[HISS] C vacancy near the interface of SiO2 on 4H-SiC(11-20), in 4H-SiC, d = 3.8 Å from interface 2, site CN = 4 (Si) (remark: one site in one model; includes a wider rearrangement of the stack; the carrier is trapped on other atoms nearby; the same calculation in HSE06 missed its lab check): U_eff = E(q+1) + E(q−1) − 2E(q) at q = -1 = -0.44 eV
[HISS] interstitial O in amorphous InGaZnO4 of low density (5.24 g/cm³), at a site where it rests at charge 0 as a peroxide ion, with O bonded to Zn at 1.96 Å, Zn at 2.10 Å, In at 2.23 Å, and O bonded to Zn at 2.01 Å, In at 2.32 Å (remark: a learned potential made the glass; not checked against measurements, and a related check on crystals missed; a single hole may be bound too weakly; one site in one model): effective correlation energy U_eff = -0.53 eV